Computed values

Within rev-vdW-DF2, the reaction RuHCl(CO)3* + H* → RuCl(CO)3* + H2* on Al-terminated RuAl(100) is found to have a Ru-H distance in the transition state (breaking bond) of 2.19 Å, a H-H distance in the transition state (forming bond) of 1.07 Å, a magnitude of the transition state's imaginary frequency (rigid slab) of 1113 cm-1, a net Bader charge on the adsorbate in the transition state of -2.95 e and a zero-point correction to the forward barrier of -0.10 eV.
the reaction RuH(PF₃)* → Ru(PF₃)* + H* on Ru/Si-terminated CsCl-type RuSi(110) was studied in rev-vdW-DF2, where its Ru-H distance in the transition state (breaking bond) equals 2.33 Å, its magnitude of the transition state's imaginary frequency (rigid slab) equals 119 cm-1, its net Bader charge on the adsorbate in the transition state equals -0.87 e and its zero-point correction to the forward barrier equals -0.07 eV.
Within rev-vdW-DF2, RuH₂(PF₃)₃(ads) → RuH(PF₃)₃(ads) + H(ads) on the Ru(0001) surface is found to have a Ru-H distance in the transition state (breaking bond) of 2.34 Å, a magnitude of the transition state's imaginary frequency (rigid slab) of 485 cm-1, a net Bader charge on the adsorbate in the transition state of -0.43 e and a zero-point correction to the forward barrier of 0.01 eV.